at 0 K, r²SCAN gives LiOCN (R3m) a maximum r_ij^S of 7.02 pm/V, a largest n³r at constant strain of 28.7 pm/V and a clamped n³r/ε in the optimal direction (ε parallel to the applied field) of 3.90 pm/V.
at 0 K, r²SCAN+rVV10 gives KBiSe2 (Fdd2) a maximum r_ij^S of 27.39 pm/V, a largest n³r at constant strain of 514.3 pm/V and a clamped n³r/ε in the optimal direction (ε parallel to the applied field) of 40.00 pm/V.
at 0 K, PBEsol gives CsPbClF2 (P4mm) a maximum r_ij^S of 17.49 pm/V, a largest n³r at constant strain of 129.5 pm/V and a maximum clamped n³r/ε (ε along the applied field) of 5.78 pm/V.
at 0 K, r²SCAN+rVV10 gives Hg2IBr3 (C2) a maximum r_ij^S of 46.02 pm/V, a largest n³r at constant strain of 444.7 pm/V and a clamped n³r/ε in the optimal direction (ε parallel to the applied field) of 21.56 pm/V.